Simulation summary

Calculations on Li on Ga's site next to a vacancy of O in β-Ga2O3 (C2/m) (charge +2, spin 1, on the Ga site with 4 O at a mean 1.84 Å and the O site with 3 Ga at a mean 1.91 Å, about Cs symmetry) with hybrid DFT (HSE06) yield a net unpaired spin on all gallium atoms combined of -0.04 electrons, a net unpaired spin on all lithium atoms combined of -0.01 electrons and a net unpaired spin on all oxygen atoms combined of 2.05 electrons.
Calculations on a substitutional Pt impurity at the Ga site (PtGa) in zinc blende gallium phosphide (net charge +1, S = 1 spin state, roughly Cs-symmetric) with DD-PBE0 on HSE06 geometries (remark: the ground state is unsure) yield a net unpaired spin on all gallium atoms combined of 0.28 electrons, a net unpaired spin on all phosphorus atoms combined of 1.16 electrons and a net unpaired spin on all platinum atoms combined of 0.56 electrons.